Computed values

ordered Si$_{0.75}$Ge$_{0.25}$ (Fm$\bar{3}$m, #225) by r2SCAN+rVV10 → cell volume per atom 15.4 Å3/atom